[r²SCAN] ZrTe (zirconium monotelluride) [P-6m2, No. 187], substitutional iodine impurity at the tellurium site, 1 in 18: density of states N(E) averaged over approximately E_F ± 0.4 eV = 0.332 states/eV per atom